First-principles data

## Fe [Fm-3m]
PET-MAD-S 1.6 (machine-learned potential) results
incompressibility: 247 GPa
experiment: Fe (bcc, Im-3m): bulk modulus 173 GPa

## palladium nickel germanide PdNi3Ge4 [Pm, No. 6]
PBE results
density of states at the Fermi level: 0.274 states/eV per atom